Simulation summary

Task: estimate the r²SCAN result for Y2Mn3RuSi4 in P-4m2.
Answer: lowest optical phonon at the zone centre (negative if imaginary) 117.8 cm⁻¹

Q: What does GGA-PBEsol give for Ba5Bi2OTe in P4/mmm?
A: The lowest optical phonon at the zone centre (negative if imaginary) is -61.88 cm⁻¹.

Task: estimate the SevenNet-l3i5 (machine-learned potential) result for Mg5HgSe3Te3 in P3m1.
Answer: lowest optical phonon at the zone centre (negative if imaginary) 20.90 cm⁻¹

Q: What does GGA-PBEsol give for ZrRuCoGa in F-43m?
A: The lowest optical phonon at the zone centre (negative if imaginary) is 193.3 cm⁻¹.